Computed values

Calculations on InGa3Al2P4As2 (No. 8) with DFT (PBEsol) yield a hole effective mass (harmonic mean over directions) of 0.196 m_e, a VRH shear modulus G of 42.94 GPa, a VRH-averaged elastic modulus E of 108.5 GPa, a highest Γ-point phonon frequency of the simulation cell of 433.5 cm-1, an enthalpy of mixing ΔH_mix from the Cm end members Ga2AlP2As and In2AlP2As of 9.924 meV atom⁻¹ and a Poisson's ratio from the Hill-averaged bulk and shear moduli of 0.264. With DFT (PBEsol), we obtain for Ti2ZnGe3 (Amm2) (+2% biaxial strain in the (100) plane, other dimensions held) (remark: without LO-TO splitting) an ω_max(Γ) of 294 cm-1. With GLLB-SC, we obtain for R-Nb2O5 (C2/m) (+2% uniaxial strain along [010], other dimensions held) a calculated smallest valence-to-conduction band gap at the same k-point of 5.108 eV. In the lab, unstrained Nb2O5 (orthorhombic, Pbam) shows a band gap of 3.5 eV. Calculations on Mo3WO12 (Cm) (+2.4% biaxial strain in the (001) plane) with PET-MAD-S 1.6 (machine-learned potential) yield an E_strained − E_unstrained of 5.816 meV atom⁻¹ and an average of the two in-plane principal stresses (tension taken as positive) of 2.167 GPa.